First-principles data

| crystal | case | method | remark | result |
|---|---|---|---|---|
| a-InGaZnO (In:Ga:Zn = 3:2:1) | O atom (bonded to 3 In and 1 Ga; 3.17 Å from the defect) at interstitial H (charge +1; as a hydroxyl; nearest metals Ga at 2.4 Å, Ga at 2.7 Å, In at 2.8 Å, Ga at 3.1 Å and Ga at 3.4 Å) | DFT-r2SCAN | such values missed their lab check; a learned potential made the glass | ¹⁷O quadrupole coupling C_Q (eQV_zz/h) 2.52 MHz; ηQ 0.68 |
| low-density amorphous InGaZnO4 (5.53 g/cm³) | O atom (bonded to 2 Ga and 1 Zn at 1.84 to 1.98 Å), quenched structure 4, no defects | LAK on r²SCAN geometries | such values missed their lab check; a learned potential made the glass | ¹⁷O quadrupole coupling C_Q (eQV_zz/h) 4.48 MHz |
| amorphous In-Ga-Zn oxide (In:Ga:Zn = 2:2:1) | O atom (bonded to 2 Ga and 1 Zn at 1.82 to 2.04 Å), defect-free, quenched sample 4 | LAK on r²SCAN geometries | such values missed their lab check; a learned potential made the glass | ¹⁷O quadrupole coupling C_Q (eQV_zz/h) 5.70 MHz |
| a-InGaZnO (In:Ga:Zn = 3:1:2) | O atom (bonded to 3 In and 1 Ga; 3.66 Å from the defect) at an O vacancy holding two H (charge +2; as one H on metal and a hydroxyl; the missing O was bonded to 1 In, 1 Ga and 2 Zn; nearest metals Zn at 1.7 Å, Ga at 2.0 Å, Zn at 2.1 Å, In at 3.0 Å and Ga at 3.4 Å) | DFT-r2SCAN | such values missed their lab check; a learned potential made the glass; includes a lasting rearrangement of the glass | ¹⁷O quadrupole coupling C_Q (eQV_zz/h) -2.55 MHz; ηQ 0.76 |
| a-InGaZnO (In:Ga:Zn = 2:3:1) | O atom (of a hydroxyl; neighbours In at 2.18 Å (which has 6 O), In at 2.35 Å (6 O), In at 2.36 Å (6 O); H at 0.974 Å; 0.97 Å from the defect) at interstitial H (charge +1; as a hydroxyl; nearest metals In at 2.7 Å, In at 2.8 Å, In at 2.9 Å, In at 2.9 Å and In at 3.0 Å) | HSE06 on r²SCAN geometries | such values missed their lab check; a learned potential made the glass | ¹⁷O quadrupole coupling C_Q (eQV_zz/h) -5.93 MHz; ηQ 0.86 |
| a-Ga-Zn-O (cation ratio Ga:Zn = 1:1) | O atom (bonded to 1 Ga and 3 Zn; 3.24 Å from the defect) at an O vacancy (charge 0; the missing O was bonded to 2 Ga and 1 Zn; nearest metals Ga at 1.4 Å, Zn at 1.8 Å, Ga at 2.1 Å, Ga at 3.3 Å and Zn at 3.3 Å) | DFT-r2SCAN | such values missed their lab check; a learned potential made the glass | ¹⁷O quadrupole coupling C_Q (eQV_zz/h) -3.47 MHz; ηQ 0.72 |
| a-InGaZnO (In:Ga:Zn = 2:1:3) | O atom (bonded to 1 In and 2 Zn; 3.97 Å from the defect) at interstitial H (charge -1; as H on metal; nearest metals Ga at 1.7 Å, Zn at 2.0 Å, Zn at 2.4 Å, Zn at 2.8 Å and Zn at 3.2 Å) | DFT-r2SCAN | such values missed their lab check; a learned potential made the glass; usually not the lowest form at this charge | ¹⁷O quadrupole coupling C_Q (eQV_zz/h) 5.46 MHz; ηQ 0.47 |
| amorphous In-Ga-Zn oxide (In:Ga:Zn = 2:1:1) | O atom (bonded to 1 In, 1 Ga and 1 Zn; 2.25 Å from the defect) at interstitial H (charge -1; as a hydroxyl; nearest metals Ga at 2.4 Å, In at 2.5 Å, In at 2.6 Å, Zn at 2.7 Å and In at 3.0 Å) | LAK on r²SCAN geometries | such values missed their lab check; a learned potential made the glass; it may ionize in a larger cell; metals trap two of the electrons, and in HSE06 such forms are almost never as stable as charge +1 | ¹⁷O quadrupole coupling C_Q (eQV_zz/h) 4.12 MHz |
| a-InGaZnO (In:Ga:Zn = 1:3:2) | O atom (bonded to 2 Ga and 2 Zn; 3.20 Å from the defect) at an O vacancy (charge +2; the missing O was bonded to 1 In, 1 Ga and 1 Zn; nearest metals Zn at 2.4 Å, In at 2.5 Å, Ga at 2.8 Å, Zn at 3.1 Å and Zn at 3.3 Å) | LAK on r²SCAN geometries | such values missed their lab check; a learned potential made the glass | ¹⁷O quadrupole coupling C_Q (eQV_zz/h) 1.98 MHz |
| a-InGaZnO (In:Ga:Zn = 1:1:2) | O atom (bonded to 1 Ga and 2 Zn; 3.32 Å from the defect) at an O vacancy (charge +2; the missing O was bonded to 1 Ga and 2 Zn; nearest metals Zn at 2.4 Å, Zn at 2.5 Å, Ga at 3.0 Å, Zn at 3.6 Å and Zn at 3.6 Å) | HSE06 on r²SCAN geometries | such values missed their lab check; a learned potential made the glass | ¹⁷O quadrupole coupling C_Q (eQV_zz/h) 5.90 MHz |
| amorphous In-Zn oxide (In:Zn = 5:1) | O atom (bonded to 3 In and 1 Zn; 2.61 Å from the defect) at interstitial H (charge -1; as H on metal; nearest metals In at 1.9 Å, In at 1.9 Å, In at 2.1 Å, In at 3.0 Å and In at 3.2 Å) | HSE06 on r²SCAN geometries | such values missed their lab check; a learned potential made the glass; usually not the lowest form at this charge | ¹⁷O quadrupole coupling C_Q (eQV_zz/h) -1.68 MHz |
| a-In-Ga-O (cation ratio In:Ga = 1:1) | O atom (bonded to 4 In; 2.80 Å from the defect) at an O vacancy holding two H (charge 0; as two H on metals; the missing O was bonded to 2 In and 1 Ga; nearest metals Ga at 1.9 Å, In at 2.1 Å, In at 2.2 Å, Ga at 3.6 Å and In at 3.7 Å) | HSE06 on r²SCAN geometries | such values missed their lab check; a learned potential made the glass | ¹⁷O quadrupole coupling C_Q (eQV_zz/h) -3.60 MHz |